r²SCAN gives Hf2Pd (I4/mmm) an E_form of -0.51 eV atom⁻¹.